Simulation summary

LAK gives RuTa$_3$ [Pm-3n] a cell volume per atom of 17.6 Å3/atom.
PET-MAD-S 1.6 (machine-learned potential) predicts that La2InSn [P4/mmm] has a heat of formation of -0.72 eV per atom.
DFT (LDA) gives CaNaP [P-62m] a bulk modulus B of 50 GPa.
GFN1-xTB (tight binding) gives Al$_6$As$_3$NP$_2$ [P3m1] a minimum optical phonon frequency ω$_{min}$ at the Γ point (imaginary modes negative) of 34.00 cm^-1.
DFT-PBEsol gives AlGa$_6$Sb$_7$ [R3m] a heat of formation of -0.12 eV per atom.
PBEsol+DMFT gives Cr$_5$Cu [P2/m] a calculated band gap of 0.00 eV.
HISS gives B$_4$NbTa$_2$ [Immm] a calculated band gap of 0.00 eV.
DFT-HSE06 predicts that CaZrPt2Sn [I-4m2] has a calculated band gap of 0.00 eV.
MS0 predicts that Ba2Ag3P [Pmm2] has a density of states within about 0.2 eV of the Fermi energy of 0.396 states/eV per atom.
optPBE-vdW gives Sn$_2$Ti [Fddd] a density of states within about 0.2 eV of the Fermi energy of 0.484 states/eV per atom.
BLYP predicts that PdPt [P6$_3$/mmc] (cell parameters taken from PtAu) has a calculated band gap of 0.00 eV.
DFT-HSE06 gives HfZrO4 [P-4m2] (+3% shear strain between [001] and [110]) a calculated minimum direct band gap of 6.066 eV.
DFT-PBEsol predicts that Nb6AlGa [Pm-3] has a calculated band gap of 0.00 eV.
DFT (LDA) gives sinoite (disilicon dinitride oxide) a heat of formation of -1.91 eV per atom. When it is measured, the formation enthalpy is -887.5 kJ/mol (sinoite, 298.15 K).
DFT-HSE06 predicts that Mg4ZnCdO6 [C2/m] has a cell volume per atom of 10.1 Å3/atom.
DFT (LDA) predicts that GeP$_4$PbZn$_2$ [I-4] has a heat of formation of -0.12 eV per atom.
DFT-PBEsol gives As$_2$Ga$_4$PSb [P-4m2] a CBM effective mass of 0.03 m₀.
DFT-PBEsol predicts that Nb2AgC [R-3m] has a minimum optical phonon frequency ω$_{min}$ at the Γ point (imaginary modes negative) of 74.60 cm^-1.
AM05 gives ZrWCoSi2 [F222] a density of states within about 0.4 eV of the Fermi energy of 0.891 states/eV per atom, a spin polarization near E$_F$ of -19.81 % and a max. atomic spin moment m$_s$ of 0.920 Bohr magnetons.
DFT (LDA) predicts that CdPb$_3$Se$_2$Te$_2$ [R3m] has a minimum optical phonon frequency ω$_{min}$ at the Γ point (imaginary modes negative) of 41.90 cm^-1.
DFT-PBEsol predicts that Hg$_3$LiPd$_2$Y$_6$ [I4mm] has a heat of formation of -0.60 eV per atom.
Stillinger-Weber (force field) gives CdZn4S3Te2 [R3m] (+1.5% biaxial strain in the (11-20) plane) a strain energy per atom of 4.765 meV per atom and a mean in-plane stress (negative in compression) of 2.056 GPa.
DFT-r2SCAN predicts that Bi$_3$Ir$_4$P$_4$Sb [P1] has a mean nearest-neighbour (NN) distance of bismuth for a coordination number of 4 of 2.737 angstrom.
DFT-PBEsol predicts that AlRbSi [P6$_3$/mmc] has a stiffness matrix element C33 of 45.40 GPa, a stiffness matrix element C44 of 12.76 GPa, a Poisson's ratio (Hill) of 0.221, an aggregate compressional wave velocity V$_P$ of 4.956 km/s, a speed of sound (shear waves, polycrystal) of 2.967 km/s and a Debye temperature (elastic) of 315.6 K.
DFT-PBEsol predicts that pucherite (bismuth orthovanadate) has a heat of formation of -2.01 eV per atom.
DFT (LDA) gives IrLiSnZr [F-43m] a minimum optical phonon frequency ω$_{min}$ at the Γ point (imaginary modes negative) of 164.7 cm^-1.
Stillinger-Weber (force field) gives Cd2Hg2S3Se [Pmm2] a G$_{VRH}$ of 30.08 GPa, a Hill Young's modulus E$_H$ of 77.56 GPa, a Poisson's ratio (Hill) of 0.289, an aggregate compressional wave velocity V$_P$ of 3.958 km/s, a speed of sound (shear waves, polycrystal) of 2.155 km/s and a Debye temperature (elastic) of 242.6 K.
BEEF-vdW predicts that Ti8Mo2NiPt [I4/mmm] has a cell volume per atom of 15.9 Å3/atom.
DD-PBE0 gives CdS$_2$Zn [P3m1] (ε$_{biax}$ = +2% in the (0001) plane, all other strains zero) a calculated band gap of 2.44 eV.
rigid-ion Morse (force field) predicts that MnO$_3$Sr$_2$ [Immm] (remark: doubtful: it relaxed to a cell whose proportions differ from the given one's by over 8%) has a G$_{VRH}$ of 35.85 GPa, a Hill Young's modulus E$_H$ of 92.90 GPa, a Poisson's ratio (Hill) of 0.296, an aggregate compressional wave velocity V$_P$ of 5.007 km/s, a speed of sound (shear waves, polycrystal) of 2.696 km/s and a Debye temperature (elastic) of 358.6 K.
DFT (LDA) gives LiAg2SbS4 [I-4] a heat of formation of -0.45 eV per atom.
DFT-PBEsol predicts that B$_2$NiPt [Pmn2$_1$] has a minimum optical phonon frequency ω$_{min}$ at the Γ point (imaginary modes negative) of 98.53 cm^-1, an electron-phonon coupling parameter of 0.458 and a mean free path l$_e$ of conduction electrons at 300 K of 4.755 nm.